Computed values

- C24H19NO5S in P1: r2SCAN+rVV10 2p orbital population per N atom (occupied states) 2.3, barycentre of the filled part of the N 2p band referenced to the valence band edge E_v -7.45 eV, 3p orbital population per S atom (occupied states) 3.7, barycentre of the filled part of the S 3p band referenced to the valence band edge E_v -3.34 eV
- Hf3Zr3MnTe2 (hafnium zirconium manganese telluride) in P-62m: r2SCAN 5s orbital population per Te atom (occupied states) 1.6, centroid of the occupied Te 5s PDOS (E_F = 0) -13.31 eV, 5p orbital population per Te atom (occupied states) 4.2, centroid of the occupied Te 5p PDOS (E_F = 0) -5.24 eV
- intermetallic Sr3Ag2Sn7 in P2/m: r2SCAN 4d orbital population per Ag atom (occupied states) 9.8, centroid of the occupied Ag 4d PDOS (E_F = 0) -5.40 eV, 5s orbital population per Sn atom (occupied states) 1.6, centroid of the occupied Sn 5s PDOS (E_F = 0) -7.14 eV, 5p orbital population per Sn atom (occupied states) 3.0, centroid of the occupied Sn 5p PDOS (E_F = 0) -2.52 eV
- NiV5(PO4)6 in P1: r2SCAN+U 2p orbital population per O atom (occupied states) 5.0, barycentre of the filled part of the O 2p band referenced to the valence band edge E_v -4.84 eV
- Ba3PdSn2O9 (barium palladium tin oxide) in P-3m1: r2SCAN 5p orbital population per Ba atom (occupied states) 5.9, barycentre of the filled part of the Ba 5p band referenced to the valence band edge E_v -10.29 eV, 4d orbital population per Pd atom (occupied states) 7.9, barycentre of the filled part of the Pd 4d band referenced to the valence band edge E_v -3.50 eV, 5s orbital population per Sn atom (occupied states) 0.6, barycentre of the filled part of the Sn 5s band referenced to the valence band edge E_v -7.05 eV
- NaWO2(PO4) in P2_1/c: r2SCAN 5d orbital population per W atom (occupied states) 3.1, barycentre of the filled part of the W 5d band referenced to the valence band edge E_v -3.86 eV, 3p orbital population per P atom (occupied states) 1.0, barycentre of the filled part of the P 3p band referenced to the valence band edge E_v -5.23 eV, 2p orbital population per O atom (occupied states) 4.9, barycentre of the filled part of the O 2p band referenced to the valence band edge E_v -2.51 eV
- intermetallic La5Sn3 in I4/mcm: r2SCAN 5d orbital population per La atom (occupied states) 2.1, centroid of the occupied La 5d PDOS (E_F = 0) -1.49 eV, 4f orbital population per La atom (occupied states) 0.1, centroid of the occupied La 4f PDOS (E_F = 0) -1.15 eV, 5s orbital population per Sn atom (occupied states) 1.4, centroid of the occupied Sn 5s PDOS (E_F = 0) -7.01 eV
- RbV5Te8 in C2/m: r2SCAN+rVV10 4p orbital population per Rb atom (occupied states) 6.0, centroid of the occupied Rb 4p PDOS (E_F = 0) -12.01 eV, 3d orbital population per V atom (occupied states) 3.8, centroid of the occupied V 3d PDOS (E_F = 0) -1.68 eV, 5s orbital population per Te atom (occupied states) 1.8, centroid of the occupied Te 5s PDOS (E_F = 0) -11.29 eV
- C2H7CeO8S in P-1: r2SCAN+rVV10 5d orbital population per Ce atom (occupied states) 1.1, barycentre of the filled part of the Ce 5d band referenced to the valence band edge E_v -6.84 eV, 4f orbital population per Ce atom (occupied states) 1.2, barycentre of the filled part of the Ce 4f band referenced to the valence band edge E_v -0.30 eV, 1s orbital population per H atom (occupied states) 0.5, barycentre of the filled part of the H 1s band referenced to the valence band edge E_v -8.23 eV
- C8H12ClN3O3S in P21: r2SCAN+rVV10 2p orbital population per N atom (occupied states) 3.4, barycentre of the filled part of the N 2p band referenced to the valence band edge E_v -6.04 eV, 3p orbital population per S atom (occupied states) 4.0, barycentre of the filled part of the S 3p band referenced to the valence band edge E_v -2.01 eV, 3p orbital population per Cl atom (occupied states) 5.7, barycentre of the filled part of the Cl 3p band referenced to the valence band edge E_v -1.26 eV
- Zr2Ni9Sn in P4/mmm: r2SCAN 4d orbital population per Zr atom (occupied states) 3.3, centroid of the occupied Zr 4d PDOS (E_F = 0) -3.26 eV, 3d orbital population per Ni atom (occupied states) 8.9, centroid of the occupied Ni 3d PDOS (E_F = 0) -2.08 eV, 5s orbital population per Sn atom (occupied states) 1.5, centroid of the occupied Sn 5s PDOS (E_F = 0) -8.78 eV
- Ra2CmTaO6 in Fm-3m: r2SCAN number of electrons in occupied 6d states per curium atom 1.4, occupied Cm 6d band center relative to the VBM -3.61 eV, number of electrons in occupied 5f states per curium atom 7.1, occupied Cm 5f band center relative to the VBM -0.99 eV, 5d orbital population per Ta atom (occupied states) 2.4, barycentre of the filled part of the Ta 5d band referenced to the valence band edge E_v -4.26 eV